Compound & Symmetry & Case & Theory & Volume [Å3/atom] \\
\hline
CoCuIn & I4mm & at 8 GPa & optB88-vdW & 14 \\
tetragonal Zr$_2$PtRu$_3$Si$_4$ & P$\bar{4}$m2, #115 & - & HISS+SOC & 15 \\
MgPd5Al2 & I4/mmm & - & PET-MAD-S 1.6 (machine-learned potential) & 15 \\
Sb2O2Se & Immm & at 1.5 GPa & PET-OMAD-S (machine-learned potential) & 20 \\